Computed values

r2SCAN+SOC predicts that monoclinic AuTe₂S [Cm, no. 8] has a computed Eg of 0.00 eV.

TM gives tetragonal In₆Ir [P4/mmm, no. 123] a computed Eg of 0.00 eV.